Simulation summary

Formula	Symmetry	System	Theory	Result
In2AlN3	No. 146	neutral Al-site vacancy (site 1 of 2), 24-atom cell	DFT (PBEsol)	net spin magnetization integrated over the cell 3 μ_B; maximum spin magnetic moment on a single atom 0.558 μ_B
RaAgSF	No. 129	substitutional Cd impurity at the Ag site, 1 in 8	PET-MAD-S 1.6 (machine-learned potential)	substitutional energy 0.86 eV